Calculated properties

Formula & System & Functional & Remark & Result \\
\hline
hydrogenated a-Si containing 10 atomic percent hydrogen (represented by H$_{12}$Si$_{108}$) & reaction Si-Si + HCl → Si-Cl + H-Si of one molecule with one Si-Si bond, at one 2.43 Å bond picked for a low product, with the attacked Si bonded to 4 Si, and the leaving Si to 4 Si at angles of 62°, 91° and 119° to the bond, in the product & r²SCAN+rVV10 & a learned potential made the glass; the molecule falls apart with no barrier & separation between the attacked Si and the departing Si 3.48 Å; distance of the molecule's chlorine atom from the attacked silicon atom 2.10 Å; Cl–H distance (Cl from the molecule, H the transferred atom) 5.62 Å; distance d(Si–H) between the leaving and transferred atoms 1.50 Å \\
x = 1.75 composition of a-SiOₓ modeled by Si$_{40}$O$_{70}$ & reaction Si-Si + NH3 → Si-NH2 + H-Si of one molecule with one Si-Si bond, at one 2.3 Å bond picked for a low product, with the attacked Si bonded to 3 O and 1 Si, and the leaving Si to 3 O and 1 Si at angles of 110°, 110° and 111° to the bond, in the product & r²SCAN+rVV10 & the glass is a bond-switching model & separation between the attacked Si and the departing Si 3.49 Å; distance of the molecule's nitrogen atom from the attacked silicon atom 1.67 Å; N–H distance (N from the molecule, H the transferred atom) 4.06 Å; distance d(Si–H) between the leaving and transferred atoms 1.43 Å \\
amorphous Si$_{40}$C$_{44}$H$_{60}$ (SiC:H, [H] = 42 at.%) & reaction Si-Si + H2S → Si-SH + H-Si of one molecule with one Si-Si bond, at one 2.4 Å bond picked for a low transition state, with the attacked Si bonded to 3 C and 1 Si, and the leaving Si to 3 C and 1 Si at angles of 96°, 101° and 118° to the bond, with the molecule beside it, before it reacts & r²SCAN+rVV10 & the glass is a bond-switching model & separation between the attacked Si and the departing Si 2.40 Å; distance of the molecule's sulfur atom from the attacked silicon atom 4.41 Å; S–H distance (S from the molecule, H the transferred atom) 1.35 Å; distance d(Si–H) between the leaving and transferred atoms 4.58 Å \\